First-principles data

| formula | space group | theory | formation energy [eV/atom] |
|---|---|---|---|
| SrSmTl2 | P4/mmm | BEEF-vdW | -0.31 |
| Fe2Cr3O12 | P2_1/c | r²SCAN+U+rVV10 | -1.59 |
| LuMo(PO4)3 | P21/c | r²SCAN | -2.55 |
| Zn3BeAl8O16 | P-4m2 | r²SCAN | -2.96 |